crystal & symmetry & system & theory & remark & result \\
\hline
In4BP4Sb & R3m & at 3 GPa & SevenNet-l3i5 (machine-learned potential) & doubtful: it relaxed to a cell whose proportions differ from the given one's by over 8%; without LO-TO splitting & highest optical phonon frequency at Γ 487 1/cm \\
CsLiZnF₆ & No. 149 & - & DFT (PBEsol) & - & lowest ω_opt(Γ) (< 0 if imaginary) 61.26 1/cm \\
GePb9 & R3m & - & r2SCAN meta-GGA & doubtful & density of states N(E) averaged over approximately E_F ± 0.2 eV 0.270 states/eV per atom \\
ScInN₂ & No. 166 & - & LDA (VWN) & - & harmonic mean of the directional hole effective masses 0.404 mₑ \\
TaZrTi₂N₄ & No. 25 & - & SevenNet-l3i5 (machine-learned potential) & - & B_0 314 GPa \\
LaScGe₂ & No. 38 & - & DFT (PBEsol) & - & ν (Hill average) 0.280; isotropic aggregate V_P 4.694 km s⁻¹; polycrystalline shear wave velocity 2.594 km s⁻¹; Debye temperature from elastic wave velocities 303.9 K \\
LaScIn2N4 & Cmmm & - & r2SCAN meta-GGA & - & ΔH_f -0.8 eV atom⁻¹ \\
CsSrH₂F & No. 123 & (001) in-plane biaxial strain of +1% & CHGNet 0.3.0 (machine-learned potential) & - & average volume per atom 24 Å³ per atom \\
ScCuSSe & No. 156 & - & DFT-LDA & - & harmonic mean of the directional hole effective masses 0.370 mₑ \\
CsK₃H₄ & No. 139 & - & WC & - & harmonic mean of the directional hole effective masses 0.865 mₑ \\
TaSc₂Ru₃ & No. 123 & - & r2SCAN meta-GGA & - & ΔH_f -0.7 eV atom⁻¹ \\
Mg₃Zr₂TiN₆ & No. 12 & - & DFT (PBEsol) & without LO-TO splitting & highest optical phonon frequency at Γ 657 1/cm \\
Ag₂GaBSSe₃ & No. 1 & - & DFT (PBEsol) & - & average volume per atom 20 Å³ per atom \\
FeCu4S4 & I-42m & - & r2SCAN meta-GGA & - & density of states N(E) averaged over approximately E_F ± 0.2 eV 0.322 states/eV per atom; spin polarization near E_F 91.22 %; largest local magnetic moment (spin contribution) 3.272 Bohr magnetons \\
GaAl5PAs5 & P3m1 & - & HSE06 hybrid DFT & - & calculated lowest direct band-gap energy E_dir 2.090 eV \\
LiSb₃O₄Br₂ & No. 38 & - & SevenNet-l3i5+D3(BJ) (machine-learned potential) & - & arithmetic mean of the Voigt and Reuss shear moduli 25.81 GPa; Young's modulus E in the Hill approximation 66.89 GPa; ν (Hill average) 0.296; isotropic aggregate V_P 3.927 km s⁻¹; polycrystalline shear wave velocity 2.115 km s⁻¹; Debye temperature from elastic wave velocities 272.6 K \\